Simulation summary

MgMo2O4 (I-4m2) by r2SCAN -> shear modulus 67 GPa, Young's modulus 177 GPa
antimony telluroiodide (#12) by r²SCAN+rVV10 -> shear modulus 10 GPa, Young's modulus 26 GPa
HfMoCo4ZnAl (#123) by r2SCAN -> shear modulus 100 GPa, Young's modulus 254 GPa
HgVTe2 (#194) by r2SCAN -> shear modulus 10 GPa, Young's modulus 27 GPa
RhPtZn2 (#225) by r2SCAN -> shear modulus 79 GPa, Young's modulus 210 GPa
Mn3CoAlGe (#99) by r2SCAN -> shear modulus 36 GPa, Young's modulus 95 GPa
TiTaNb3Te2Se6 (#194) by PBEsol -> shear modulus 58 GPa, Young's modulus 139 GPa
gadolinium pyrosilicate (#14) by r2SCAN -> shear modulus 54 GPa, Young's modulus 139 GPa